Simulation summary

Formula & Case & Method & Remark & Result \\
\hline
α-cristobalite SiO2(101) with 4.9 single silanols per nm² & band of the Mo-O stretch of O bonded to Mo (one mode per cell) at the reacting site after the step O-MoOCl3* + H2O → O-MoOCl2(OH)* + HCl (earlier: MoOCl4 binds at O-H and loses Cl as HCl), 1.6 nm² cell & r2SCAN+rVV10 & the product may have lower forms & avg. bond length (stretching bonds) 1.656 Å; longitudinal Cartesian force constant between the bonded atoms 55.4 eV/Å² \\
clean Si(001)-2×1 & band of the antisymmetric Ge-H stretch of GeH2 bonded to two Ge (one mode per cell) at the reacting site after the step Ge2H6(g) → Ge2H5* + H* (at neighbouring atoms of two dimers in one row (bare Si and bare Ge)), 2.4 nm² cell & r2SCAN+rVV10 & the product may have lower forms & avg. bond length (stretching bonds) 1.528 Å; longitudinal Cartesian force constant between the bonded atoms 16.0 eV/Å² \\
amorphous InGaZnO₄ with a surface OH density of 6.9 nm⁻² & band of the Al-O stretch of O bonded to Al, Ga and Zn (mixed with the skeletal bend at Ga bonded to five O; one mode per cell) at the reacting site before the step O-AlMe(OiPr)* + H2O → O-Al(OH)(OiPr)* + CH4 (earlier: AlMe2(OiPr) monomer binds at O-H and loses Me as CH4), cell area 1.2 nm² & DFT (PBEsol) & one small patch, and a learned potential made the glass & avg. bond length (stretching bonds) 1.774 Å \\
β-Si3N4(0001) with 6.0 OH and 6.0 NH per nm² & band of the O-H stretch of hydrogen-bonded OH bonded to Si (the lower in wavenumber of 2 such; one mode per cell) at the reacting site after the step O-H* + Hf(NMe2)4 → O-Hf(NMe2)3* + HNMe2, 1.5 nm² cell & DFT (PBEsol) & the product may have lower forms & avg. bond length (stretching bonds) 1.004 Å \\